Simulation summary

a-SiO₂ with a surface OH coverage of 4.1 per nm², reaction O-[C3H9Si]* + Ru(dmpd)2 → O-Ru(dmpd)* + [C3H9Si]dmpd (Ru(dmpd)2 = bis(2,4-dimethylpentadienyl)ruthenium) at a full inhibitor layer of (dimethylamino)trimethylsilane (bound by SiMe3(NMe2) + H* → SiC3H9* + C2H7N; 2.8 per nm²), 1.45 nm² cell by HSE06-D3(BJ)//r2SCAN+rVV10 (remark: not checked against measurements; from a constrained structure, not a true saddle; one patch of a glass that a learned potential made; the slab has a lower form) => energy of the transition state with respect to the separated reactants 4.23 eV, barrier height measured from the adsorbed state 4.88 eV